CuAu-ordered CuInS2 in P-4m2 by derived from the RPA on formation and cohesion (on PBEsol's orbitals) -> RPA formation energy per S atom -1.21 eV
pyrite-type CuS2 by derived from the RPA on formation and cohesion (on PBEsol's orbitals) -> RPA formation energy per S atom -0.24 eV
Nb6TlS8 in P-6 by derived from the RPA on formation and cohesion (on PBEsol's orbitals) -> RPA formation energy per S atom -2.25 eV
stannite-type SnMgCu2S4 by derived from the RPA on formation and cohesion (on PBEsol's orbitals) -> RPA formation energy per S atom -1.50 eV